1. O₂Si (Ibam, orthorhombic), at 6 GPa: HSE06+D3 theoretical energy gap 7.01 eV; vs observed: O2Si (quartz, P3121) at ambient pressure: band gap = 9.0 eV (approximate)
2. ordered AlP₀.₅Sb₀.₅ (Pmc2₁, orthorhombic), uniaxial [001] strain of -1.2%: r2SCAN+D3(BJ)-ATM lowest ω_opt(Γ) (< 0 if imaginary) 56.29 cm^-1
3. BiIn₂LaTe₆ (Cm, monoclinic): r2SCAN+D3(BJ) volume per atom 34.9 Å^3/atom
4. ordered Sn₀.₄Ge₀.₂Si₀.₄ (R-3m, rhombohedral), +1.6% biaxial strain parallel to (0001): r2SCAN D(E) averaged from about 0.2 eV below to about 0.2 eV above EF 0.075 states/eV per atom, strain energy per atom 5.265 meV per atom, average in-plane stress (tensile positive) 2.039 GPa
5. Ge (Cmcm): r2SCAN lowest ω_opt(Γ) (< 0 if imaginary) 32.94 cm^-1, mean κ_lat (T = 300 K) 23.95 W/m·K, isotopically pure lattice thermal conductivity κ_pure at 300 K, averaged over x, y and z 26.01 W/m·K; vs observed: Ge (diamond, Fd-3m): thermal conductivity = 59.9 W/(m K) (300 K)
6. Sc2AgGa (P4/mmm): SG4 K0 89 GPa
7. La₃P₂Se (C2/m, monoclinic): PBEsol volume per atom 26.9 Å^3/atom
8. AsCs₂F₆Rb (Fm-3m, cubic), uniaxial [110] strain of +0.8%: PBEsol volume per atom 20.8 Å^3/atom